Calculated properties

α-quartz SiO2(0001) with Si–O–Si bridges closing the surface and no hydroxyls, C atom (in C9H24HfN3; bonded to 3 H and N; one of 3 alike) of the adsorbed product of the step Hf(NEtMe)4 → Hf(NEtMe)3* + NEtMe*, adsorbed at a surface density of 0.70 × 10¹⁴ per cm² by r2SCAN ΔSCF on r2SCAN+rVV10 geometries (remark: its lab check passed, but had no case like this; the product may have lower forms) => binding energy Eb of the carbon 1s level with respect to the vacuum level of the surface without adsorbates (calibrated to one measured line) 291.09 eV
Ga-Zn-O in the amorphous phase (Ga:Zn at. ratio 5:1), O atom (bonded to 3 Ga and 1 Zn; 3.02 Å from the defect) at interstitial H (charge -1; as a hydroxyl; nearest metals Ga at 2.4 Å, Zn at 2.5 Å, Zn at 2.5 Å, Ga at 2.6 Å and Ga at 2.7 Å) by LAK on r2SCAN geometries (remark: such values missed their lab check; a learned potential made the glass; metals trap two of the electrons; includes a lasting rearrangement of the glass) => ¹⁷O NMR quadrupolar coupling parameter C_Q -2.96 MHz
the gas-phase dissociative electron attachment e⁻ + SbMe2(NHtBu) → SbMe2⁻ + NHtBu by PBE0-D3(BJ)//ωB97X-D3(BJ) (remark: not checked against measurements) => 0 K thermochemical limit for the reaction 1.67 eV
gas-phase reaction [ZnMeI]2 → 2 ZnMeI by ωB97M-V//PBE0-D3(BJ) (remark: not checked against measurements) => Gibbs energy change on reaction at 298 K and 1 bar 13 kJ mol⁻¹, Gibbs energy change on reaction at 500 K and 1 bar -17 kJ mol⁻¹, Gibbs energy change on reaction at 700 K and 1 bar -47 kJ mol⁻¹
initially clean GaAs(110) after adsorption of 8.9 F atoms per nm², periodic surface cell, 1.35 nm² in area by HSE06//r2SCAN+rVV10 (remark: a rebuilt layer, which a real surface needn't reach; r2SCAN+rVV10 missed its lab check on level shifts) => valence band maximum of the slab's upper half relative to vacuum -6.75 eV, vacuum-referenced CBM projected on the upper half of the slab -5.03 eV
AlSb, interstitial Mn by r2SCAN+rVV10 => Bader charge on Mn for defect charge state q = +2 0.81 e, Bader charge on Mn for defect charge state q = +1 0.46 e
gaseous AlH3(OH2), name: aquatrihydridoaluminium by G0W0@ωB97X-D3(BJ)//ωB97X-D3(BJ) (remark: not checked against measurements) => ionization energy of occupied level 2, counted from the highest, degenerate levels grouped 13.2 eV, ionization energy of occupied level 3, counted from the highest, degenerate levels grouped 15.7 eV, ionization energy of occupied level 4, counted from the highest, degenerate levels grouped 18.2 eV, ionization energy of occupied level 5, counted from the highest, degenerate levels grouped 21.4 eV, ionization energy of occupied level 6, counted from the highest, degenerate levels grouped 35.0 eV
F-modified Al(110) (8.9 F nm⁻² added to the bare surface), recoil ejection of F from the surface, outermost F atom with 1 F-Al bond to the surface, recoil along the outward surface normal, 0.90 nm² cell, 0 K by r2SCAN molecular dynamics (remark: this method missed its lab check on differences between elements' cohesive energies) => recoil energy threshold 8.36 eV, threshold recoil energy / frozen-atom removal energy 1.18